{"formula": "YRhNi", "sg": "Imma, No. 74", "xc": "GGA-PBEsol", "density of states within about 0.2 eV of the Fermi level [states/eV per atom]": 0.875, "shear modulus (Hill average) [GPa]": 55.98, "Young's modulus (Hill average) [GPa]": 149.7, "Drude plasma energy (mean over directions) [eV]": 3.789, "resistivity times mean free path, ρλ (mean over directions) [10⁻¹⁶ Ω m²]": 11.31, "Poisson's ratio (Hill average)": 0.337}
{"formula": "CdHfAs2", "sg": "R-3m, No. 166", "xc": "GGA-PBEsol", "density of states within about 0.2 eV of the Fermi level [states/eV per atom]": 0.285, "mean Fermi velocity [10⁵ m/s]": 5.567}